Calculated properties

Formula, Space group, Case, Theory, Remark, Result, expt.
BaCuBi, P63/mmc, -, r2SCAN+SOC, "The undoped crystal's own electrons and holes change the coefficient by 10 μV/K or more up to 10²⁰ per cm³ at 300 K, up to 10²⁰ at 600 K and up to 10²⁰ at 900 K, and the second set's often at heavier doping and lower temperature too. Those values, of which some even have their sign reversed, hang on the overlap, and on giving electrons and holes the same relaxation time. r2SCAN can close a real gap", "undoped Seebeck coefficient (c, 900 K) -41 μV/K", -
NiAuSb2, P-3m1, recoil-free γ-ray resonance absorption by gold-197, r²SCAN, -, quadrupole splitting (Au) -1.69 mm/s; field gradient Vzz (Au) -16.0 ×10²¹ V/m²; field gradient's asymmetry (Au) 0.00, -
Y6PtZn5, Cmmm, -, r²SCAN, -, field gradient Vzz (Pt) 3.81 ×10²¹ V/m²; field gradient's asymmetry (Pt) 0.09, -
LaAgSb2, P4/nmm, free holes, r2SCAN+SOC, "The undoped crystal's own electrons and holes change the coefficient by 10 μV/K or more up to 10²¹ per cm³ at 300 K, up to 10²¹ at 600 K and up to 10²¹ at 900 K, and the second set's often at heavier doping and lower temperature too. Those values, of which some even have their sign reversed, hang on the overlap, and on giving electrons and holes the same relaxation time. r2SCAN can close a real gap", Seebeck coefficient at 900 K (doping 1e+18 per cm³) -29 μV/K; Seebeck coefficient at 900 K (doping 1e+19 per cm³) -29 μV/K; Seebeck coefficient at 900 K (doping 1e+20 per cm³) -31 μV/K, -
CuAl3P2Se2, P-4m2, -, r²SCAN, signs depend on the cell's orientation, electrons' part of the Pockels coefficient (r51) -0.30 pm/V; electrons' part of the Pockels coefficient (r13) -0.32 pm/V, -
SrBSe3, P21/c, -, r2SCAN+rVV10 shifted to the HSE06 gap, -, direct absorption at 589 nm 4.6 per μm; efficiency of an ideal solar cell 0.5 μm thick by direct absorption 22.4 %, -
wurtzite beryllium telluride, P63mc, -, r²SCAN, -, refractive indices for light polarised (across c) 2.604; refractive indices for light polarised (along c) 2.639, BeTe (F-43m): refractive index 2.65 (at 589 nm)
R-3 nickel titanate (0001)/Fm-3m lead selenide (111) stack, -, -, r2SCAN+rVV10 with HSE06 band edges, this method missed its lab check, conduction offset (film less substrate) 1.22 eV, -
gold monoiodide, P42/ncm, -, HSE06+SOC, -, undoped conductivity over relaxation time (900 K) 4.4e-05 ×10¹⁸ per Ω m s, -
ordered Mg0.5Cd0.5Se, Cm, -, r2SCAN+rVV10 and r2SCAN, -, hole polaron mass 1.0 m_e, -
Nb5VSn2, P-4m2, -, r²SCAN, -, Neel temperature 189 K; Curie Weiss temperature 264 K, -
Na3Pa2NpN6, C2/m, -, r²SCAN, -, "electrons per atom (filled shells, Pa 6d) 1.9; band centre from the valence band top (filled shells, Pa 6d) -3.25 eV; electrons per atom (filled shells, Pa 5f) 1.6; band centre from the valence band top (filled shells, Pa 5f) -2.01 eV; electrons per atom (filled shells, Np 6d) 1.8; band centre from the valence band top (filled shells, Np 6d) -3.22 eV", -
RuGa2, Fddd, C_Ga, HSE06, further charges may be stable, transition level above valence band (+1/-1) 0.12 eV; transition level below conduction band (+1/-1) 0.46 eV, -
Ag5Au2, C2/c, recoil-free γ-ray resonance absorption by gold-197, r²SCAN, -, quadrupole splitting (Au) 0.25 mm/s; field gradient Vzz (Au) 2.22 ×10²¹ V/m²; field gradient's asymmetry (Au) 0.53, -
Fddd BaAu2P4(001) on P42/nmc ZrO2(100), -, -, r2SCAN+rVV10, -, work of separation 0.85 J/m²; shortest distance across 2.61 Å; interface dipole -0.94 eV, -
K2NaBP2, C2/m, at T = 300 K, r2SCAN+rVV10, -, heat capacity weighted anharmonic linewidth percent of frequency 3.2, -
Nb3CrMn2, P4/mmm, -, r²SCAN, -, Curie temperature 337 K; magnon bandwidth 597 meV, -
Ba3InIr2O9, P63/mmc, 193Ir Mössbauer spectrum, r²SCAN, -, quadrupole splitting (Ir) 4.96 mm/s; field gradient Vzz (Ir) 32.2 ×10²¹ V/m²; field gradient's asymmetry (Ir) 0.00, -
C6H6NNaO3S, P21/c, "F_O, Wyckoff position 4e at (0.09, 0.24, 0.46), chemical potentials fixed by the host's decomposition products", r2SCAN+rVV10 with HSE06 band edges, -, formation energy with Fermi level at valence band top (charge +1) 0.74 eV, -
ordered Sb2Se1.5S1.5, P21/m, -, r2SCAN+SOC, "The undoped crystal's own electrons and holes change the coefficient by 10 μV/K or more up to 10¹⁸ per cm³ at 900 K, and the second set's often at heavier doping and lower temperature too. Those values hang on the gap, and on giving electrons and holes the same relaxation time. r2SCAN usually makes a gap too narrow. HSE06 gives these bands a gap of 1.47 eV", "undoped Seebeck coefficient (third, 600 K) 84 μV/K; undoped Seebeck coefficient (third, 900 K) -38 μV/K", -
TiCr2Mn3, P4/mmm, -, r²SCAN, "may be wrong, to judge by measurements", Curie temperature 2090 K; mean field temperature 2710 K; Curie Weiss temperature -3230 K; magnon bandwidth 649 meV; spin wave stiffness 3950 meV Å²; exchange stiffness 48 pJ/m, -
Ba3Al2S6, C2/c, -, r2SCAN+rVV10 and r2SCAN, -, hole polaron mass 3.8 m_e, -
Ni2Pt3Cu3, Immm, -, r2SCAN+SOC, -, magnetic anisotropy constant 0.032 MJ/m³; magnetic anisotropy energy 0.010 meV per magnetic atom, -
Tl2CuHgCl6, C2/m, -, r2SCAN+U+rVV10, -, field gradient Vzz (Hg) -47.6 ×10²¹ V/m²; field gradient's asymmetry (Hg) 0.18; quadrupole coupling size (Hg) 445 MHz; highest NQR line (Hg) 224 MHz, -
Cr5Mn4, I4/mmm, -, r2SCAN+SOC, -, "orbital moments (spins along c, Mn) 0.008 μB; orbital moments (spins along a, Mn) 0.007 μB", -
indium(III) sulfide, Imm2, -, r2SCAN+rVV10 and r2SCAN, -, hole polaron mass 3.2 m_e, -
V5Ge3, P63/mcm, -, r2SCAN+SOC, -, magnetic anisotropy constant 0.27 MJ/m³; magnetic anisotropy energy 0.038 meV per magnetic atom, -
(O2)FeF6, P-1, -, r2SCAN+rVV10, -, electron density of states mass 35 m_e; effective density of conduction states at 300 K 5.3e+21 per cm³; distance to the next conduction band of its spin 0.64 eV; hole mass 19 m_e; hole density of states mass 18 m_e; effective density of valence states at 300 K 1.9e+21 per cm³, -
TaV2Pt, Ama2, -, r²SCAN, -, field gradient Vzz (Pt) -3.74 ×10²¹ V/m²; field gradient's asymmetry (Pt) 0.24, -
FeIn3, P42/mnm, -, r²SCAN, -, energy above hull 69 meV/atom, -
W5Sb4, I4/m, -, r²SCAN, -, bulk modulus 92 GPa, -
zircon-type yttrium orthovanadate, -, vanadium on the yttrium site, HSE06, -, transition level above valence band (+2/+1) 0.98 eV; transition level below conduction band (+2/+1) 3.59 eV; transition level above valence band (+1/0) 1.71 eV; transition level below conduction band (+1/0) 2.86 eV; transition level above valence band (0/-1) 3.78 eV; transition level below conduction band (0/-1) 0.79 eV, -